Computed values

r2SCAN+U run on Cu1 Nd1 O3 (space group R-3c) (remark: 4f moments left out) finished: largest atomic moment = 0.81 μB, magnetisation = 0.00 T, lead of parallel spins over the best other order = -202 meV per magnetic atom
r2SCAN meta-GGA run on Cu5 O4 Ru1 (space group Pmmm) (remark: the magnetic order is undecided) finished: largest atomic moment = 1.34 μB, magnetisation = 0.00 T, size of the spin polarisation at Fermi level = 0.00 %, lead of parallel spins over the best other order = -3 meV per magnetic atom
HSE06 hybrid DFT run on Ba5 O11 Re3 (space group Immm) finished: largest atomic moment = 1.33 μB, magnetisation = 0.00 T
r2SCAN+rVV10 run on Au2 Mn2 Te1 (space group Cmcm) finished: largest atomic moment = 4.16 μB, magnetisation = 0.00 T, size of the spin polarisation at Fermi level = 0.00 %, lead of parallel spins over the best other order = -85 meV per magnetic atom
r2SCAN+rVV10 run on Mo2 O7 Zr1 (space group P21/c) (remark: the magnetic order is undecided) finished: largest atomic moment = 0.18 μB, magnetisation = 0.01 T, size of the spin polarisation at Fermi level = 19 %, lead of parallel spins over the best other order = 1 meV per magnetic atom
r2SCAN meta-GGA run on Na2TcPb (space group P-6m2) (remark: the magnetic order is undecided) finished: largest atomic moment = 0.10 μB, magnetisation = 0.00 T, size of the spin polarisation at Fermi level = 4 %
r2SCAN meta-GGA run on Ti3Nb2Mn5 (space group P4/nmm) finished: largest atomic moment = 1.64 μB, magnetisation = 0.18 T, size of the spin polarisation at Fermi level = 62 %
r2SCAN meta-GGA run on Ca1 Co1 Mg1 S4 Sn1 (space group P21/m) finished: largest atomic moment = 2.34 μB, magnetisation = 0.00 T, lead of parallel spins over the best other order = -26 meV per magnetic atom
r2SCAN meta-GGA run on Mn1 Ni1 O3 (space group C2/m) finished: largest atomic moment = 2.50 μB, magnetisation = 0.25 T, size of the spin polarisation at Fermi level = 100 %, lead of parallel spins over the best other order = -88 meV per magnetic atom; vs experiment: Mn1 Ni1 O3 (R-3): ordered moment 2.2 μB (for Mn, neutron diffraction); Mn1 Ni1 O3 (ilmenite, R-3): saturation magnetisation 0.126 T (298 K)
r2SCAN+rVV10 run on Bi1 Co1 Rh1 (space group F-43m) finished: largest atomic moment = 1.63 μB, magnetisation = 0.49 T, size of the spin polarisation at Fermi level = 55 %, lead of parallel spins over the best other order = 95 meV per magnetic atom
r2SCAN+U run on Ca1 Cu3 Ge1 O12 Tc3 (space group R-3) finished: largest atomic moment = 1.50 μB, magnetisation = 0.00 T, lead of parallel spins over the best other order = -158 meV per magnetic atom
r2SCAN+rVV10 run on Ni1 Se5 Y2 Zn1 (space group Cm) (remark: the magnetic order is undecided) finished: largest atomic moment = 1.25 μB, magnetisation = 0.03 T, size of the spin polarisation at Fermi level = 22 %, lead of parallel spins over the best other order = -72 meV per magnetic atom